Calculated properties

| crystal | space group | theory | result |
|---|---|---|---|
| monoclinic gold ruthenium telluride AuRuTe₄ | No. 10 | r2SCAN+rVV10 | density 8.50 g/cm^3; signed distance to the hull of all other phases (positive above) 67 meV atom⁻¹; cohesion energy 3.56 eV/atom; DOS(E_F) 0.39 per eV per atom |
| rhombohedral strontium lead tin telluride Sr₂PbSnTe₄ | No. 166 | DFT-r2SCAN | density 5.83 g/cm^3; signed distance to the hull of all other phases (positive above) 42 meV atom⁻¹; cohesion energy 3.51 eV/atom |
| monoclinic yttrium zirconium nitride Y₅ZrN₆ | No. 12 | DFT-r2SCAN | density 6.08 g/cm^3; signed distance to the hull of all other phases (positive above) -10 meV atom⁻¹; cohesion energy 6.56 eV/atom; DOS(E_F) 0.13 per eV per atom |
| monoclinic RuSTe | No. 14 | r2SCAN+rVV10 | density 7.61 g/cm^3; signed distance to the hull of all other phases (positive above) 83 meV atom⁻¹; cohesion energy 4.58 eV/atom |